Calculated properties

low-density a-InGaZnO<sub>4</sub> (ρ = 5.24 g/cm³), O atom (bonded to 1 In, 1 Ga and 1 Zn; 3.76 Å from the defect) at an O vacancy (charge +2; the missing O was bonded to 1 Ga and 2 Zn; nearest metals Zn at 1.9 Å, Zn at 2.0 Å, Ga at 2.2 Å, Zn at 3.3 Å and Ga at 3.5 Å) by LAK on r²SCAN geometries (remark: such values missed their lab check; a learned potential made the glass) => ¹⁷O quadrupolar coupling constant C_Q 2.75 MHz